Calculated properties

crystal  space group  case  theory  remark  energy relative to the Pmmm phase [meV per atom]
AgKO2  C2/m  -  rSCAN  doubtful: it includes the strain energy of another functional's geometry  11.19
AlHf2Zn  Amm2  -  HSE06  doubtful: it includes the strain energy of another functional's geometry  -75.61
BrCsI2Sn  Pmmm  initial space group P21/m  r2SCAN  -  0.030